Within PBEsol, Cr3Sn (Pm-3n) is found to have a density of states N(E) averaged over approximately EF ± 0.4 eV of 0.942 states/eV per atom.